Calculated properties

The (100) surface of Ni3CuAl2 [Cmmm] (5.2 Å film) was studied in r2SCAN meta-GGA, where its density of states within about 0.2 eV of the Fermi energy equals 0.696 states/eV per atom.
Within HSE06 hybrid DFT, MgSc4Zr [P4/mmm] is found to have a theoretical energy gap of 0.00 eV.
Within GGA-PBEsol, a neutral Se vacancy (site 2 of 2) in Ba4SSe3 [R-3m] (32-atom cell) (remark: doubtful: the moment doesn't fit the electron count, so bands are partly filled on this k-mesh) is found to have a total spin magnetic moment of the cell of 1.332 μB and a maximum local spin moment of 0.033 μB.
Within mBEEF, Se_{P} (site 1 of 6) in AlInP2 [Cm] (1 in every 18 substituted) (remark: doubtful: it includes the strain energy of another functional's geometry) is found to have a substitutional energy of 0.83 eV.